Ca<sub>2</sub>Zn<sub>3</sub>Al in Cm, (010) face, 4.5 Å film | DFT-HSE06 | WF: 3.1 eV